Computed values

| Crystal | Symmetry | Case | Theory | Result | measured |
|---|---|---|---|---|---|
| Zr3Mo2Co2Si2 | P21 | - | r2SCAN | volume 16.2 Å³ per atom | - |
| MnTiTe₂ | #166 | double counting: fixed, bands: pbesol, kelvin: 600 | PBEsol+DMFT at 600 K with a fixed double counting | magnetic ions' share of the states at the poorer edge of the gap by DMFT, taken as 0 if there is no gap or a wide band sets it 0.00 %; mean lasting moment of the Mn atoms by DMFT 4.12 μB | - |
| Co₂Ni₃In | #164 | - | r2SCAN | density 9.11 g/cm³; energy above competing phases 61 meV/atom; cohesive energy 4.33 eV/atom; states at Fermi level 0.72 per eV per atom | - |
| YOsO₄ | #2 | - | HSE06 | volume 12.1 Å³ per atom | - |
| Zn2SiO4 | I-42d | - | HSE06 | calculated least direct gap 4.81 eV | Zn2SiO4 (willemite, R-3): band gap 5.4 eV |
| TiVO₄ | #65 | - | r²SCAN+U, with HSE06's ε∞ | highest vibration at Γ, with the longitudinal shift 860 cm⁻¹ | - |
| Sr2FeAlO5 | Ima2 | - | r²SCAN+U | shear modulus 65 GPa; Young's modulus 167 GPa | - |
| GeV₂O₆ | #136 | double counting: following, bands: r2scan, kelvin: 600 | r²SCAN+DMFT at 600 K | magnetic ions' share of the states at the poorer edge of that gap 88 % | - |
| EuHf₂Sb₂ | #139 | - | the learned potential PET-OMATPES, at its own relaxed structure and not DFT's | volume in a learned potential, at its own relaxed structure 26.46 Å³ per atom; formation energy in a learned potential, at its own relaxed structures -0.641 eV per atom; energy above rivals in a learned potential, at its own relaxed structures 185 meV per atom | - |
| Ni₂AlO₄ (311) | #227 | - | r2SCAN | surface energy 1.59 J/m² | - |
| Y3SiN4F | P63mc | (10-10) surface | r2SCAN | ionization potential 4.06 eV | - |
| Cs₃RbPb₂Sn₂ | #5 | - | r²SCAN+rVV10 | density 5.02 g/cm³; cohesive energy 2.43 eV/atom | - |